gaseous ZrBr2⁻, doublet, anion of: zirconium dibromide | ωB97X-D3(BJ) (remark: a ground state's spin is unsure) | r(Zr-Br) (center to ligand) 2.557 Å | bond angle ∠(Br–Zr–Br) 180 degrees
gaseous ZrBr4 | PBE0-D3(BJ) | interatomic distance between the central zirconium atom and the bromine atom of the ligand 2.463 Å | q(Zr) of the central atom, IAO 1.09 e | QTAIM atomic charge q(Zr) at the central atom 2.21 e